{"compound": "scheelite strontium tungsten oxide", "system": "neutral vacancy on the O sublattice, 24-atom host supercell", "method": "DFT (PBE)", "average displacement of first-nearest-neighbor atoms away from the defect site [Å]": 0.066, "largest atomic shift in the host crystal [Å]": 0.246}